[HSE06 ΔSCF on r2SCAN geometries] alpha-quartz SiO₂, complex formed by substitutional S on the O site and substitutional C on the O site, charge 0, atom: C with 1 S at 1.78 Å and 2 Si at 1.79 Å, part of the defect (remark: such values missed their lab check): core-level C 1s binding-energy shift (relative to C on Si's site at charge 0) = -9.40 eV